DFT results

monoclinic hafnium oxide, rhenium on the hafnium site, net magnetization 0 μB (q = -3), 1 μB (q = -4), metastable geometry for q = -3 | HISS (remark: one charge is never the lowest (negative U); a lower electronic state was found; such barriers missed their lab check, and real ones can be far lower) | classical capture barrier from the configuration-coordinate curves (electron capture at charge -3): 0.06 eV | Marcus capture barrier (electron capture at charge -3): 0.06 eV